DFT results

Sc₅Co₄Sn in P4/mmm was studied in DFT (PBEsol), where its density of states within about 0.2 eV of the Fermi level equals 0.519 states/eV per atom, its shear modulus (Hill average) equals 52.15 GPa, its Young's modulus (Hill average) equals 135.2 GPa, its elastic constant C11 equals 206.3 GPa, its elastic constant C12 equals 51.69 GPa and its elastic constant C13 equals 73.61 GPa. Within HSE06 hybrid DFT, Rh₂Co₈Pt in C2/m (remark: doubtful: the run may have ended in a false, metastable or unconverged electronic or spin state) is found to have a density of states within about 0.4 eV of the Fermi level of 0.371 states/eV per atom, a spin polarisation near the Fermi level of -43.01 % and a largest spin moment on one atom of 2.233 μB. A sheet of ScSeCl in Pmmn (1 layer) was studied in GW (G₀W₀@r2SCAN), where its calculated smallest direct gap equals 3.653 eV. A film with its surfaces parallel to the (100) planes of ScHfSn (about 8 Å thick ({110} on the underlying tetragonal axes)) was studied in HSE06 hybrid DFT, where its calculated band gap equals 0.00 eV. RaCrS₂ in P4/nmm was studied in DFT (PBEsol) (remark: without LO-TO splitting), where its highest zone-center phonon equals 320 cm⁻¹. Lead on the lanthanum site (site 2 of 2) in NaLa₂NbO₆ in R3 (1 in 6) was studied in HSE06 hybrid DFT, where its calculated widest gap near the Fermi level equals 2.937 eV, its calculated gap between filled and empty levels equals 0.966 eV, its net spin moment of the cell equals 1 μB and its largest spin moment on one atom equals 0.158 μB. Within TASK, a 2D sheet of MgCd₂Cl₆ in C2/m (2 layers) is found to have an electron affinity of 2.59 eV. Gold on the molybdenum site in scheelite-type barium molybdate in I4₁/a (1 in 4) was studied in DFT (PBEsol), where its net spin moment of the cell equals 3 μB and its largest spin moment on one atom equals 0.575 μB. Within r2SCAN+rVV10, vanadium on the molybdenum site (site 4 of 4) in W₅Mo₇ in P2/m (1 in 14) is found to have a substitution energy of -0.49 eV. Hafnium on the niobium site in NbAu₂ in I4/mmm (1 in 9) was studied in DFT (PBEsol), where its density of states within about 0.4 eV of the Fermi level equals 0.639 states/eV per atom. Within r2SCAN meta-GGA, a Zr₄AlC₂Sb(112̄0) slab in P6̄m2 (5.0 Å film) is found to have a work function of 3.67 eV. Within DFT-LDA, τ4-FeAl₃Si₂ in Pbcn is found to have a density of states within about 0.4 eV of the Fermi level of 0.257 states/eV per atom. Sodium on the magnesium site (site 2 of 2) in MgBiO₃ in R3 (1 in 8) was studied in r2SCAN meta-GGA, where its net spin moment of the cell equals 1 μB and its largest spin moment on one atom equals 0.179 μB. Within r2SCAN+rVV10, Hf2NbVN4 in Cm is found to have a formation energy of -1.63 eV per atom. A neutral carbon-on-nitrogen antisite defect in Al₄CN₂O in I4̄2m (40-atom cell) was studied in AM05, where its calculated widest gap near the Fermi level equals 1.460 eV and its calculated gap between filled and empty levels equals 0.146 eV. Within r2SCAN meta-GGA, the (11-20) surface of Ge5Si4C in R3m (5.7 Å film) is found to have a work function of 4.65 eV. Within HSE06 hybrid DFT, a neutral ruthenium-on-aluminum antisite defect in MgNbRuAl in F4̄3m (32-atom cell) is found to have a calculated widest gap near the Fermi level of 0.374 eV, a calculated gap between filled and empty levels of 0.374 eV, a net spin moment of the cell of 5 μB and a largest spin moment on one atom of 2.211 μB. Within DFT (PBEsol), a neutral vanadium vacancy (next to 5 C and 1 N) in Ti₄V₂C₃N₃ in P4mm (48-atom cell) is found to have a density of states within about 0.4 eV of the Fermi level of 0.390 states/eV per atom. A neutral cobalt-on-vanadium antisite defect in VMnFeCo in F4̄3m (32-atom cell, from the pure elements) was studied in DFT (PBEsol) (remark: doubtful), where its formation energy equals 0.52 eV. Within HSEsol+SOC, a ThNiPb(110) slab in F4̄3m (9.3 Å film) is found to have a calculated smallest direct gap of 0.239 eV. Pd₄Ni₂Si₅Ge₃ in Cm was studied in DFT (PBEsol) (remark: doubtful: the cells may differ in a second way, such as a distortion that only some of them made, so their differences needn't come from the stated change), where its energy of mixing from Pd2NiGe4 and Pd2NiSi4 in the R-3m structure equals 6.941 meV/atom. Within HSE06 hybrid DFT, antimony on the tellurium site (site 1 of 2) in Pb₅SSe₂Te₂ in Fmm2 (1 in 6) is found to have a substitution energy of 1.28 eV. Within DFT (PBEsol), a Ca₃Mg₂In₃(010) slab in Immm (7.4 Å film) is found to have a work function of 3.30 eV. Ba₂Au₂Sn in Immm was studied in vdW-DF3-opt2, where its density of states within about 0.2 eV of the Fermi level equals 0.347 states/eV per atom.